Calculated properties

Within r2SCAN+rVV10, a Cl atom (bonded to Al) of intact adsorbed AlCl3 on HfO2(001) (monoclinic, fluorinated, bridging F: 7.6 nm⁻²) (surface coverage 0.95 nm⁻²) (remark: one of several forms of this termination; the surface is metastable, as it has a lower form) is found to have a r(Cl-Al) of 2.09 angstrom and a height relative to the topmost heavy atom of the surface before adsorption of 2.8 angstrom.